1. La1 Ru1 Y1 (I4mm): r2SCAN+rVV10 layer thickness d (between outermost atomic centres) 3.40 angstrom, layer strain upon isolation from the bulk -0.8 %, repeat distance per layer in the bulk 6.82 angstrom, closest interlayer contact distance 4.21 angstrom